Calculated properties

[Hf(NH2O)(OH)3(H2O)2]⁰(aq), distorted pentagonal bipyramidal, singlet, ligand bound by 1 O on N and 1 amine N; ligand, in any protonation state: hydroxylamine
functional: B3LYP-D4/C-PCM with no outer waters
bond length from Hf to the ligand's O on N: 2.085 Å
distance from the Hf center to the coordinated amine nitrogen: 2.272 Å
shortest Hf–O(hydroxo) bond distance: 2.050 Å
greatest hafnium–oxygen distance to coordinated OH⁻: 2.072 Å
shortest Hf–O_w bond distance: 2.350 Å
longest Hf–O(H2O) bond: 2.365 Å